Within transition-state theory on PBEsol with r2SCAN+rVV10's prefactor, Ag_1 on bare monoclinic HfO₂(1̄11) (remark: the same calculation in r2SCAN+rVV10 missed its lab check on barriers) is found to have a Γ_hop per path in the easiest direction at 25 °C of 2.2e+07 s⁻¹, a Γ_hop per path in the easiest direction at 100 °C of 2.2e+08 s⁻¹, a Γ_hop per path in the easiest direction at 250 °C of 3.2e+09 s⁻¹ and a Γ_hop per path in the easiest direction at 400 °C of 1.4e+10 s⁻¹.